DFT results

When trigonal MgO2H2(0001)/foordite tin niobate (100) is calculated with r²SCAN+rVV10, the interface separation energy is 0.196 J/m2, the shortest nearest-neighbor distance across the interface is 2.64 Å and the dipole-induced potential shift at the interface is -0.607 eV.

We ran r²SCAN+rVV10 on Im-3m W(111) on Fm-3m CaF2(111) (remark: this method failed a lab check: work of separation) and found that its interface separation energy is 0.721 J/m2.

We ran r²SCAN+rVV10 on aragonite-type lanthanum borate (101)/α-CdP2(010) and found that its interface separation energy is 0.701 J/m2, its shortest nearest-neighbor distance across the interface is 2.27 Å and its dipole-induced potential shift at the interface is -1.06 eV.

We ran r²SCAN+rVV10 with HSE06 band edges on Fm-3m NaCl(100) on P63/m Si3N4(10-10) and found that its valence band step from the substrate to the film is -2.28 eV and its conduction band step from the substrate to the film is -1.38 eV.

We ran r²SCAN+rVV10 on the titanium aluminide (101)/Al-terminated vanadium aluminum carbide (0001) interface and found that its work of interfacial separation per unit area is 3.11 J/m2, its W_adh (upper limit 2 × metal surface energy) is 3.11 J/m2, its θc is 58.6 deg and its equilibrium interface separation deq is 2.35 Å.

When a cubic MgAg(100) contact to cubic cadmium fluoride (111), coincidence cell 3 is calculated with r²SCAN+rVV10 with HSE06 band edges (remark: this method failed a lab check: a barrier's change between two metals on one substrate), the φBn is 0.184 eV and the φBp is 5.04 eV.

When the monolayer bismuth telluride/tungsten(100) interface is calculated with r²SCAN+rVV10 with HSE06 band edges (remark: the sheet didn't stay whole; this method failed a lab check: a barrier's change between two contacts, against spectra), the φBp is 1.36 eV.

We ran r²SCAN+rVV10 on Fm-3m NaCl(100) on P21/c Ba2TiO4(001) and found that its interface separation energy is 0.486 J/m2, its shortest nearest-neighbor distance across the interface is 2.28 Å and its dipole-induced potential shift at the interface is 1.33 eV.

We ran r²SCAN on Pa2HfSiN2 in P63/mmc and found that its ΔHf is -1.2 eV/atom.

We ran r²SCAN+rVV10 with HSE06 band edges on Fm-3m CaO(100) on Immm Sr2PdO3(001) and found that its valence band step from the substrate to the film is -0.827 eV and its conduction band step from the substrate to the film is 2.45 eV.

When cubic zinc selenide (110)/defect chalcopyrite zinc indium selenide (100) is calculated with r²SCAN+rVV10, the interface separation energy is 0.262 J/m2, the shortest nearest-neighbor distance across the interface is 2.41 Å and the dipole-induced potential shift at the interface is -0.506 eV.

We ran r²SCAN+rVV10 with HSE06 band edges on the cuprite cuprous oxide (111)/hexagonal molybdenum ditelluride (0001) interface and found that its valence band step from the substrate to the film is 0.0587 eV and its conduction band step from the substrate to the film is 0.802 eV.